DFT results

- MnV₂O₇ [P6₃/m, #176]: r2SCAN+U, fully quasi-harmonic average linear thermal expansivity at room temperature from a full QHA calculation with r2SCAN+U 4.4 ×10⁻⁶ K⁻¹
- Mn₇O₈ [Fm3̄m, #225]: r2SCAN+U average linear thermal expansivity at room temperature from a full QHA calculation with r2SCAN+U 11.1 ×10⁻⁶ K⁻¹, r2SCAN+U ratio −α_neg/α_pos of mode contributions to thermal expansion at room temperature 0.0 %